DFT results

## UNi$_4$In [F$\bar{4}$3m], +1.5% axial strain in the [110] direction
DFT (PBEsol) results
density of states within about 0.2 eV of the Fermi level: 1.525 states/eV per atom
spin polarisation near the Fermi level: 30.16 %
largest spin moment on one atom: 0.300 μB
energy relative to the unstrained cell: 1.718 meV/atom
uniaxial stress, positive in tension: 2.485 GPa

## C6H4F4Br2N2 [P-1], on the lattice of C6H4F4I2N2
rVV10 results
remark: doubtful
mean electron mass: 5.92 electron masses